Ni9S8 (Fm-3m) by r2SCAN+rVV10 -> density 5.28 g/cm3, cohesive energy 4.50 eV atom⁻¹, total density of states (TDOS) at E_F 0.73 per eV per atom; vs lab value: Ni9S8 (godlevskite, C222): density 5.273 g/cm³ (calculated from X-ray cell)
hexagonal Lu2Ni2I (P63/mmc) by r²SCAN -> density 8.90 g/cm3, E_hull (compound itself excluded from the hull) 82 meV per atom, cohesive energy 4.51 eV atom⁻¹, total density of states (TDOS) at E_F 0.74 per eV per atom